{"compound": "Si", "system": "Au_{Si}-In_{Si} associate, charge -1, spin 1/2, about Cs symmetry, nucleus: Si with 3 Si at 2.32 to 2.35 Å and 1 Au at 2.35 Å, 4.13 Å from the atom with the most spin", "method": "HSE06", "remark": "rough, as it's sensitive to the k-mesh; the isotropic part lacks core polarization", "²⁹Si HFC A_xx (principal value of smallest magnitude) [MHz]": 23.6, "intermediate-magnitude principal value of the ²⁹Si hyperfine tensor [MHz]": 24.3, "²⁹Si A-tensor eigenvalue of greatest magnitude [MHz]": 27.4}